F at the Σ11 (332)[1-10] symmetric tilt grain boundary in fcc Cu, most stable interstitial site, one solute atom per 1.20 nm² / r2SCAN (remark: this method missed its lab check) / segregation energy from a substitutional site in bulk Cu (negative if bound): -0.75 eV